Q: What does B2GP-PLYP-D3(BJ)//ωB97X-D3(BJ) give for gaseous Co(CO)2(NO)(PMe3) (name: dicarbonyl(nitrosyl)(trimethylphosphine)cobalt) (remark: not checked against measurements)?
A: The IE_v is 7.16 eV, the adiabatic IP is 6.85 eV, the adiabatic electron affinity Eea is -0.02 eV and the anion VDE is 0.74 eV.

Q: What does r²SCAN-D4//ωB97X-D3(BJ) give for gaseous Mg(OH)(hfac) (name: (hexafluoroacetylacetonato)(hydroxo)magnesium) (remark: not checked against measurements)?
A: The IE_v is 9.54 eV, the adiabatic IP is 9.53 eV, the EA (vertical) is 1.44 eV, the adiabatic electron affinity Eea is 2.06 eV and the anion VDE is 2.41 eV.

Task: estimate the CCSD(T)//ωB97X-D3(BJ) result for gaseous AlCl3(NMe3) (name: trichloro(trimethylamine)aluminium) (remark: not checked against measurements).
Answer: IE_v 10.93 eV, adiabatic ionization energy (cation is a weakly bound complex of fragments) 9.45 eV, adiabatic EA (anion relaxes to weakly associated fragments) 0.22 eV and E(neutral) − E(anion) at the optimised anion geometry (weakly bound fragments) 4.09 eV

Task: estimate the PBE0-D3(BJ)//ωB97X-D3(BJ) result for gaseous NbCl4(OtBu) (name: (tert-butoxo)tetrachloroniobium) (remark: not checked against measurements).
Answer: IE_v 9.98 eV, EA (vertical) 2.30 eV, adiabatic electron affinity Eea 2.66 eV and anion VDE 2.92 eV

Task: estimate the CCSD(T)//ωB97X-D3(BJ) result for gaseous AlMe3(py) (name: trimethyl(pyridine)aluminium) (remark: not checked against measurements).
Answer: IE_v 8.73 eV, adiabatic IP 7.63 eV, EA (vertical) 0.29 eV, adiabatic electron affinity Eea 0.79 eV and anion VDE 0.99 eV

Q: What does ωB97M-V//ωB97X-D3(BJ) give for gaseous LaCl3(PMe3) (name: trichloro(trimethylphosphine)lanthanum) (remark: not checked against measurements)?
A: The IE_v is 9.66 eV, the adiabatic IP is 8.25 eV, the EA (vertical) is 0.14 eV, the adiabatic electron affinity Eea is 0.67 eV and the anion VDE is 1.07 eV.

Task: estimate the PBE0-D3(BJ)//ωB97X-D3(BJ) result for gaseous TiCl3(dmp) (name: trichloro(3-dimethylaminopropyl)titanium) (remark: not checked against measurements).
Answer: IE_v 9.14 eV, EA (vertical) 1.46 eV, adiabatic electron affinity Eea 1.96 eV and anion VDE 2.31 eV

Task: estimate the ωB97M-V//ωB97X-D3(BJ) result for gaseous NbCl5(NMe3) (name: pentachloro(trimethylamine)niobium) (remark: not checked against measurements).
Answer: IE_v 10.50 eV, adiabatic ionization energy (cation is a weakly bound complex of fragments) 8.28 eV, EA (vertical) 2.74 eV and adiabatic electron affinity Eea 3.16 eV

Q: What does B2GP-PLYP-D3(BJ)//ωB97X-D3(BJ) give for gaseous AsMe2(NEt2) (name: (diethylamino)dimethylarsine) (remark: not checked against measurements)?
A: The IE_v is 7.83 eV and the adiabatic IP is 7.10 eV.

Q: What does ωB97M-V//ωB97X-D3(BJ) give for gaseous SbMe2(OSiMe3) (name: dimethyl(trimethylsiloxo)antimony) (remark: not checked against measurements)?
A: The IE_v is 8.51 eV and the adiabatic IP is 8.00 eV.

Q: What does r²SCAN-D4//ωB97X-D3(BJ) give for gaseous Fe(CO)3(thf) (name: tricarbonyl(tetrahydrofuran)iron) (remark: not checked against measurements)?
A: The IE_v is 7.34 eV, the EA (vertical) is 0.47 eV, the adiabatic electron affinity Eea is 1.15 eV and the anion VDE is 1.56 eV.

Q: What does CCSD(T)//ωB97X-D3(BJ) give for gaseous TeMe(NiPr2) (name: (diisopropylamido)(methyl)tellurium) (remark: not checked against measurements)?
A: The IE_v is 7.61 eV, the adiabatic EA (anion relaxes to weakly associated fragments) is 0.37 eV and the E(neutral) − E(anion) at the optimised anion geometry (weakly bound fragments) is 2.02 eV.

Task: estimate the B2GP-PLYP-D3(BJ)//ωB97X-D3(BJ) result for gaseous BMe2Ph (name: dimethyl(phenyl)borane) (remark: not checked against measurements).
Answer: IE_v 9.21 eV and adiabatic IP 8.80 eV

Task: estimate the B2GP-PLYP-D3(BJ)//ωB97X-D3(BJ) result for gaseous La(SiMe3)Cl2 (name: dichloro(trimethylsilyl)lanthanum) (remark: not checked against measurements).
Answer: IE_v 7.60 eV, adiabatic IP 6.84 eV, EA (vertical) 0.76 eV, adiabatic EA with rearrangement of the anion 1.20 eV and VDE of the rearranged anion 1.50 eV

Q: What does B2GP-PLYP-D3(BJ)//ωB97X-D3(BJ) give for gaseous NbF4(OtBu) (name: (tert-butoxo)tetrafluoroniobium) (remark: not checked against measurements; an electronic state is unsure)?
A: The IE_v is 11.79 eV.

Task: estimate the ωB97M-V//ωB97X-D3(BJ) result for gaseous BMe2(SiMe3) (name: dimethyl(trimethylsilyl)borane) (remark: not checked against measurements).
Answer: IE_v 8.87 eV and adiabatic IP 7.93 eV

Q: What does CCSD(T)//ωB97X-D3(BJ) give for gaseous BCl2(OSiMe3) (name: dichloro(trimethylsiloxy)borane) (remark: not checked against measurements)?
A: The IE_v is 10.93 eV and the adiabatic IP is 9.81 eV.

Q: What does B2GP-PLYP-D3(BJ)//ωB97X-D3(BJ) give for gaseous RuH(hfac)(CO)2 (name: dicarbonyl(hexafluoroacetylacetonato)hydridoruthenium) (remark: not checked against measurements)?
A: The IE_v is 9.72 eV, the adiabatic IP is 9.33 eV, the EA (vertical) is 1.37 eV, the adiabatic electron affinity Eea is 1.88 eV and the anion VDE is 2.20 eV.

Task: estimate the B2GP-PLYP-D3(BJ)//ωB97X-D3(BJ) result for gaseous Zn(dmp)2 (name: bis(3-dimethylaminopropyl)zinc) (remark: not checked against measurements).
Answer: IE_v 7.35 eV and adiabatic IP 6.44 eV

Task: estimate the ωB97M-V//ωB97X-D3(BJ) result for gaseous Ge(hmds)2 (name: bis(bis(trimethylsilyl)amido)germanium) (remark: not checked against measurements).
Answer: IE_v 7.79 eV, adiabatic IP 7.16 eV, EA (vertical) 0.18 eV, adiabatic electron affinity Eea 0.82 eV and anion VDE 1.31 eV

Task: estimate the ωB97M-V//ωB97X-D3(BJ) result for gaseous Co(vtms)(CO)(NO) (name: carbonyl(nitrosyl)(vinyltrimethylsilane)cobalt) (remark: not checked against measurements; spin-contaminated).
Answer: IE_v 7.21 eV, adiabatic ionisation energy to the rearranged cation 6.76 eV and anion VDE 1.72 eV

Task: estimate the B2GP-PLYP-D3(BJ)//ωB97X-D3(BJ) result for gaseous Hf(vinyl)(NMe2)3 (name: tris(dimethylamido)(vinyl)hafnium) (remark: not checked against measurements).
Answer: IE_v 7.89 eV and adiabatic IP 7.12 eV

Task: estimate the PBE0-D3(BJ)//ωB97X-D3(BJ) result for gaseous NiH(dmamp) (name: (1-dimethylamino-2-methyl-2-propoxo)hydridonickel) (remark: not checked against measurements).
Answer: IE_v 8.21 eV, adiabatic IP 7.77 eV, EA (vertical) 0.40 eV, adiabatic electron affinity Eea 0.77 eV and anion VDE 0.99 eV

Q: What does ωB97M-V//ωB97X-D3(BJ) give for gaseous FeCpEt(CO)2 (name: dicarbonyl(cyclopentadienyl)(ethyl)iron) (remark: not checked against measurements)?
A: The IE_v is 7.52 eV, the adiabatic IP is 7.17 eV and the anion VDE is 0.82 eV.